First-principles data

Within r²SCAN+rVV10, a neutral S atom on Si's site in clean Si(001)-(2×1) under +1.5% biaxial strain (surface cell area 2.44 nm²) (remark: this method missed its lab check; includes a rearrangement of the surface; its electronic state is in doubt; may include the trapping of the dopant's carrier; the reference's carrier lies at the surface, so it depends on that one's depth) is found to have a second-layer (first subsurface layer) segregation energy, referenced to the ninth layer, negative if favourable of -1.12 eV, an energy change on moving the atom from the ninth to the third layer, between dimer rows of -0.23 eV and a segregation energy from the ninth to the fourth atomic layer (under a dimer row), negative if favourable of -2.03 eV.

A neutral S atom on Si's site in otherwise bare Si(001)-2×1 surface with a full top layer of Ge atoms (surface cell area 2.36 nm²) was studied in rev-vdW-DF2//r²SCAN+rVV10 (remark: r2SCAN+rVV10 missed its lab check; may include the trapping of the dopant's carrier), where its second-layer (first subsurface layer) segregation energy, referenced to the ninth layer, negative if favourable equals -1.49 eV, its energy change on moving the atom from the ninth to the third layer, between dimer rows equals -0.28 eV, its E(layer 3, under a dimer row) − E(layer 9) equals -0.92 eV and its energy change on moving the atom from the ninth to the fourth layer, between dimer rows equals -0.23 eV.

A neutral Bi atom on Ge's site in bare Ge(001)-2×1 surface (surface cell area 1.28 nm²) was studied in RPBE//r²SCAN+rVV10 (remark: r2SCAN+rVV10 missed its lab check), where its second-layer (first subsurface layer) segregation energy, referenced to the ninth layer, negative if favourable equals -0.63 eV, its energy change on moving the atom from the ninth to the third layer, between dimer rows equals -0.41 eV, its E(layer 3, under a dimer row) − E(layer 9) equals -0.40 eV, its energy change on moving the atom from the ninth to the fourth layer, between dimer rows equals -0.34 eV, its segregation energy from the ninth to the fourth atomic layer (under a dimer row), negative if favourable equals -0.29 eV and its segregation energy from layer 9 to layer 6, negative if favorable equals -0.15 eV.

Within RPBE//r²SCAN+rVV10, a neutral Te atom on Ge's site in bare Ge(001)-2×1 surface (surface cell area 1.28 nm²) (remark: r2SCAN+rVV10 missed its lab check; may include the trapping of the dopant's carrier) is found to have a second-layer (first subsurface layer) segregation energy, referenced to the ninth layer, negative if favourable of -1.60 eV, an E(layer 3, under a dimer row) − E(layer 9) of -1.09 eV, an energy change on moving the atom from the ninth to the fourth layer, between dimer rows of -0.62 eV and a segregation energy from layer 9 to layer 6, negative if favorable of -0.32 eV.